First-principles data

| formula | symmetry | system | theory | result |
|---|---|---|---|---|
| Cs3InP2(001) surface | P-1 | terminated by Cs over Cs and Cs, from the bulk band edges | r²SCAN+rVV10 | ionization energy 1.88 eV |
| diamond (C) | - | nearest-neighbor As_C–H_i pair | DFT-HSE06 | binding energy E_b (As_C^{+} + H_i^{0} → (As_C–H_i)^{+}, positive means attraction) -0.31 eV; binding energy E_b (As_C^{+} + H_i^{-} → (As_C–H_i)^{0}, positive means attraction) 1.12 eV |